First-principles data

vdW-DF-C09 gives Al₅In₃ (space group Amm2) (remark: doubtful: the cell and its end members may not have kept one structure) an energy of mixing from Al and In in the P63/mmc structure of 143.8 meV/atom.

r²SCAN predicts that Al₃In₅ (space group Amm2) (remark: doubtful: the cell and its end members may not have kept one structure) has an energy of mixing from Al and In in the P63/mmc structure of 178.6 meV/atom.